{"formula": "Hf4ZrN6", "sg": "Cmcm", "xc": "r2SCAN", "density of states at the Fermi level [per eV per atom]": 0.23}